Computed values

a-InGaZnO$_{4}$ obtained at a quenching rate of 270 K ps⁻¹, O atom (bonded to 2 In, 1 Ga and 1 Zn; 3.96 Å from the defect) at an O vacancy (charge +2; the missing O was bonded to 2 In and 1 Ga; nearest metals Ga at 2.1 Å, In at 2.4 Å, In at 2.8 Å, Ga at 3.5 Å and In at 3.8 Å) | LAK on r2SCAN geometries (remark: such values missed their lab check; a learned potential made the glass; includes a lasting rearrangement of the glass) | ¹⁷O quadrupolar coupling constant C_Q: 0.96 MHz